[r2SCAN on HSE06 geometries] gallium(III) nitride, Fe-vacancy pair (Fe_Ga–v_N), charge 0, spin 2, about Cs symmetry, nucleus: Ga with 4 N at 1.91 to 1.96 Å, 3.21 Å from the atom with the most spin, mean of 2 alike (remark: the isotropic part lacks core polarization; in a test radical the isotropic part was over 25% off the all-electron value): Fermi contact term for ⁶⁹Ga = 5.27 MHz, ⁶⁹Ga anisotropic hyperfine parameter b (A∥ = a + 2b) = 0.79 MHz